Computed values

A gain peak (mostly the C-H stretch of CH bonded to two C and Hf; the lower in wavenumber of 2 such) in the infrared difference spectrum (after less before, reacting groups only, field normal to the surface, 20 cm-1 line width) of the step O-H* + HfCp2Cl2 → O-Hf(C5H5)2Cl* + HCl on (101) surface of α-cristobalite SiO<sub>2</sub> with 4.9 Q³ silanols/nm² (lateral cell size 1.6 nm²) was studied in r2SCAN+rVV10 (remark: not checked against measurements; the product may have lower forms), where its increase in infrared intensity per cell (equivalent single line of the same height) equals 4.7 km/mol.